DFT results

Ir(111) covered by a quarter monolayer of fcc-hollow O in a (2×2) structure, band of the O-H stretch of weakly hydrogen-bonded OH bonded to two Ir (one mode per cell) at the reacting site after the step Ru(EtCp)2 → C14H17Ru* + H* (Ru(EtCp)2 dissociates at a C-H bond of an ethyl's CH3), 1.0 nm² per periodic cell by DFT-PBEsol (remark: the product may have lower forms) => mean length of the stretching bonds 0.985 Å